Crystal	System	Theory	Remark	Result
SiCl₂CH₂CHCH₂ on (010)-oriented NiSi with a mixed Ni/Si terminating layer (crystal axes chosen so that b < a < c)	-	optB88-vdW//rev-vdW-DF2	the same calculation in rev-vdW-DF2 missed its lab check	energy of formation from CH₄(g), SiH₄(g), HCl(g) and H₂(g) -1.44 eV
cyclic C(CHC)CHCHCHCH adsorbed on the Ir(111) surface	-	rev-vdW-DF2	this method missed its lab check	formation energy (reference species: CH₄(g), H₂(g)) 6.11 eV
PF2O adsorbed on Ru(0001)	-	optB88-vdW//rev-vdW-DF2	the same calculation in rev-vdW-DF2 missed its lab check	energy of formation from H₂O(g), PH₃(g), HF(g) and H₂(g) -3.30 eV
SiH₃SiH₂ on O-precovered Mo(110) (8.0 O/nm²)	slab cell with a surface area of 1.12 nm²	optB88-vdW//rev-vdW-DF2	the same calculation in rev-vdW-DF2 missed its lab check on clean surfaces; the layer rearranges into a higher form than its reference, and a lower one may exist; an adsorbate has partly split	formation energy (reference species: SiH₄(g), H₂(g)) -1.65 eV; ΔΔE_ads vs. clean surface (positive = weaker binding) 0.45 eV